DFT-PBEsol run on Mo₃W₂Al [Pm] finished: density of states within about 0.2 eV of the Fermi level = 0.548 states/eV per atom